Computed values

compound & symmetry & case & functional & remark & result \\
\hline
ZnCN₂ & I-42d, no. 122 & - & r2SCAN, static, by perturbation theory & - & largest static d for like polarisations 0.08 pm/V; powder-averaged static d 0.057 pm/V \\
TiTa₆Nb₂ & P-3m1, no. 164 & - & the Boltzmann equation for a metal (r2SCAN, scaled by Ziman's formula, with PBEsol's spin-orbit correction) & - & phonon-limited resistivity at 77 K by Ziman's formula in r2SCAN, with any correction for spin-orbit coupling 11.59 μΩ cm \\
Mg3ZnO4 & Pm-3m & - & HSE06 & - & lattice thermal conductivity in its best direction at 300 K by the Boltzmann equation in HSE06 22.13 W/(m K) \\
Sr₄GeN₄ & P-1, no. 2 & no spin & r2SCAN+rVV10 & - & density 4.97 g/cm³; cohesive energy 4.28 eV/atom \\
LiGe₂N₃ & Cmc2₁, no. 36 & - & optB86b-vdW & - & volume 11.2 Å³ per atom \\
AgIn₃Sb₂Te₂ & P-4m2, no. 115 & - & Boltzmann equation in r2SCAN+rVV10 & without scattering by electrons & ratio of the best direction's lattice thermal conductivity to the worst's at 300 K by the Boltzmann equation in r2SCAN 1.61; lattice thermal conductivity in its worst direction at 300 K by the Boltzmann equation in r2SCAN 1.94 W/(m K); mean lattice thermal conductivity in r2SCAN with dispersion forces at 300 K 2.7 W/(m K) \\
In2Te5 & C2/m & - & HSE06 with spin-orbit coupling & - & calculated band gap 1.08 eV \\
Ba2Zr7O16 & R-3 & - & r²SCAN & - & electronic permittivity by r2SCAN 4.60 \\
MgZn₂BeO₄ & I-42m, no. 121 & - & Boltzmann equation in the hybrid HSE06 & - & share of the lattice thermal conductivity that is tunnelling between modes at 300 K by the Boltzmann equation in HSE06 1.00 %; ratio of the best direction's lattice thermal conductivity to the worst's at 300 K by the Boltzmann equation in HSE06 1.17; lattice thermal conductivity in its worst direction at 300 K by the Boltzmann equation in HSE06 26.70 W/(m K); mean width of the phonons, as a share of their frequency, at 300 K by the Boltzmann equation in HSE06 0.70 %; mean lattice thermal conductivity in HSE06 at 300 K 29.75 W/(m K) \\
Tl₂Mn₃F₈ & R-3m, no. 166 & wavelength: 193 & HSE06 & - & refractive index at 193 nm on HSE06's bands 1.81; birefringence at 193 nm on HSE06's bands 0.209 \\
Sr2La2Cr3SbO12 & C2/m & (111) surface & r²SCAN & - & surface energy 1.51 J/m² \\
KIr2O6 & P-31m & - & r²SCAN & - & bulk modulus 59 GPa \\